First-principles data

hydroxylated monoclinic HfO₂(-111) surface (2.3 terminal OH/nm², 2.3 bridging OH/nm²), Nb atom (bonded to 5 Cl, and to O of the surface) of intact adsorbed NbCl5, surface coverage 0.76 nm⁻²
functional: r²SCAN ΔSCF on r²SCAN+rVV10 geometries
remark: not checked against measurements; a bond of the surface opens; less sure, as electrons probably drifted into a level that the hole pulls down; less sure for a transition metal in a compound
E_B(Nb 3d5/2) − E_B(Nb 3d5/2 of Nb bonded to 5 Cl in gas-phase NbCl₅): -1.97 eV
screening contribution to the Nb 3d5/2 binding energy shift with respect to Nb bound to 5 Cl atoms in gaseous NbCl₅: -1.37 eV